Simulation summary

HgBeTe2 (space group #122) by r2SCAN+rVV10 => volume per atom 27.7 Å3/atom
CeRu3B2 (space group P6/mmm), (11-20) surface by r2SCAN meta-GGA => surface formation energy 2.28 J m-2
BaCuSeF (space group #129) by HSE06 hybrid DFT (remark: or more) => HSE06 hole effective mass along the heaviest direction 50 m0
Ba8Sr2AgAu3O16 (space group #115) by r2SCAN meta-GGA => enthalpy of formation -2.08 eV/atom
Na8ZrO6 (space group #148) by HSE06 hybrid DFT => computed minimum vertical gap between the valence and conduction bands 4.47 eV, computed electronic band gap E_g with SOC included 4.35 eV
Sc11Ru4 (space group Fm-3m) by r2SCAN meta-GGA => G-modulus 24 GPa, modulus of elasticity in tension 66 GPa
(1 0 2)-oriented MnCoAl2 surface (space group #123) by the study of adsorption in BEEF-vdW (on RPBE's structures) => BEEF-vdW ensemble uncertainty in the H adsorption energy 0.06 eV, BEEF-vdW ensemble uncertainty in the S adsorption energy 0.12 eV, BEEF-vdW ensemble standard deviation of E_ads(H) − E_ads(S) 0.12 eV
ordered Hf0.875Ti0.125O2 (space group #2) by r2SCAN meta-GGA => total magnetic moment per atom 0.00 Bohr magnetons per atom